DFT results

5-layer stack of BN in Ab Ba Cb Bc Cb stacking, registry given bottom first, anions in caps by HSE06-D3(BJ) on r²SCAN+rVV10 geometries (remark: not checked against measurements) → potential step (top vacuum minus bottom vacuum) -118.7 mV, vertical electric polarisation P_2D (upwards taken as positive) -1.051 pC/m
one Br atom replacing one Sc atom 2.6 Å under the Sc-terminated (010) face of ScSi, axes c < a < b, Br relaxes off the site by r²SCAN+rVV10 on rescaled rev-vdW-DF2 geometries (remark: the same calculation in rev-vdW-DF2 missed its lab check on pure metals; run without spin, though it may be magnetic; reference state: run without spin, though it may be magnetic; reference state: metastable, as a structure with a displaced host atom lies lower) → seg. energy (ref. like site at depth 4.8 Å, negative favors this site) 0.04 eV
a-SiO₂ surface at a coverage of 4.1 Si-CH₃ nm⁻², etch step (*O)3Si(CH3) + HF(g) + HF(g) → (*O)3SiF + CH4(g) + HF(g) (HF replacing CH3, with a second HF as the proton's relay), Si site, reactant r(Si-O) = 1.62, 1.64, 1.67 Å and r(Si-C) = 1.85 Å, rupture of the 1.85 Å bond, A_cell = 1.45 nm² by transition-state theory on r²SCAN+rVV10 (remark: this method missed its lab check on barriers; may include the release of crowding strain; one patch of a glass that a learned potential made; one site of one small amorphous model) → decadic logarithm of the barrier-crossing rate constant in s⁻¹ from the adsorbed state at 25 °C -24.2, decadic logarithm of the barrier-crossing rate constant in s⁻¹ from the adsorbed state at 250 °C -9.1, decadic logarithm of the barrier-crossing rate constant in s⁻¹ from the adsorbed state at 600 °C -1.1
hydrogenated amorphous silicon carbonitride (SiCN:H) with 21% H (modelled as Si46N32C26H28), reaction Si-H + HF → Si-F + H2 of one molecule with one Si-H bond, at one 1.48 Å bond picked for a low product, with the attacked Si bonded to 1 H and 3 N, and the leaving H to 1 Si by PBE0-D3(BJ) on r²SCAN+rVV10 geometries (remark: not checked against measurements; the glass is a bond-switching model; this glass's gap and easiest reactions may be those of defects) → energy of the molecular precursor state relative to the gas-phase molecule plus the empty glass -0.42 eV
Cl/Ru(0001) at a coverage of 4.0 atoms/nm², recoil ejection of Cl from the surface, topmost Cl, bonded to 3 Ru atoms of the slab, initial velocity along the outward normal, 0.76 nm² supercell, T = 0 K by RPBE on r²SCAN geometries (remark: the same calculation in r2SCAN missed its lab check on differences between elements' cohesive energies) → unrelaxed removal energy of neutral Cl (all atoms fixed) 3.39 eV
an isolated pair of neutral C and Mg atoms, lowest electronic state found, relative to the separate atoms by scalar-relativistic r²SCAN (remark: not checked against measurements) → interaction energy at a separation of 0.7 Å 76.49 eV, interaction energy at a separation of 0.8 Å 49.63 eV, interaction energy at a separation of 0.9 Å 33.75 eV, interaction energy at a separation of 1 Å 23.68 eV, interaction energy at a separation of 1.1 Å 16.64 eV, interaction energy at a separation of 1.2 Å 11.30 eV
a 3-layer stack of MoSi2N4 in AbBcBbA BcCaCcB AbBcBbA stacking, sites lettered from the bottom, anions in capitals by HSE06 on r²SCAN+rVV10 geometries (remark: not checked against measurements) → theoretical energy gap 2.2 eV
amorphous InGaZnO₄, O atom (bonded to 1 In, 1 Ga and 1 Zn at 1.80 to 2.18 Å), defect-free, melt-quenched sample 1 by r²SCAN with semicore states (remark: such values missed their lab check; a learned potential made the glass) → NQCC C_Q for ¹⁷O 4.64 MHz